{"compound": "(21-30)-oriented NiAs-type CuSn surface", "method": "DFT (r2SCAN)", "workfunction [eV]": 4.38}
{"compound": "Cd2In8SnSe3S13", "space_group": "R3m, No. 160", "method": "r²SCAN+rVV10", "volume per atom [Å^3/atom]": 23.7}
{"compound": "strontium iridium vanadium oxide Sr2IrVO6", "space_group": "I4/m, No. 87", "method": "r²SCAN+U", "magnetic moment per atom [Bohr magnetons per atom]": 0.00}
{"compound": "(010)-oriented InSb-IV surface", "space_group": "Cmcm, No. 63", "method": "RPBE", "workfunction [eV]": 4.15, "observed": "InSb (F-43m): work function 4.77 eV (300 K, photoelectric emission)"}
{"compound": "(11-20)-oriented GaSiCN surface", "space_group": "P3m1, No. 156", "method": "DFT (r2SCAN)", "ionization energy [eV]": 5.50}
{"compound": "In2AsP", "space_group": "I-42d, No. 122", "method": "hybrid DFT (HSE06)", "calculated min. direct gap [eV]": 0.91}
{"compound": "intermetallic PtAg2", "space_group": "P-3m1, No. 164", "method": "DFT (r2SCAN)", "incompressibility [GPa]": 154}
{"compound": "bismuth hafnium oxide Bi12HfO20", "space_group": "I23, No. 197", "method": "r²SCAN+rVV10", "volume per atom [Å^3/atom]": 16.0}